With ωB97M-V//r²SCAN+rVV10 with a CCSD(T) cluster correction, we obtain for the etch step (*Si)2SiCl2 + Cl2(g) → (*Si)SiCl3 + *SiCl (Cl2 breaking the Si-Si back bond; once the site has reacted with 1 Cl2) on Si(100)-(2×1), with one Cl on each dimer atom (1.18 nm² cell) (remark: not checked against measurements; includes the strain of a crowded layer) an E_ads before reaction (negative = bound) of -0.21 eV and a reaction energy from the separated reactants to the product of -2.76 eV.

Calculations on the etch step (*O)SiF3 + NH3(g) → *OH + SiF3(NH2)(g) (NH3 breaking the last Si-O back bond; once the site has reacted with 1 HF) on (0001) face of alpha-quartz SiO2 bearing 9.7 geminal silanols per square nanometer (A_cell = 1.44 nm²) with HSE06-D3(BJ)//r²SCAN+rVV10 with a ωB97M-V cluster correction (remark: not checked against measurements) yield an adsorption energy E_ads before reaction (negative = exothermic) of -0.76 eV, a reaction energy ΔE_r (free reactants → free products) of 0.83 eV and an energy of the adsorbed products relative to the separated reactants of 0.02 eV.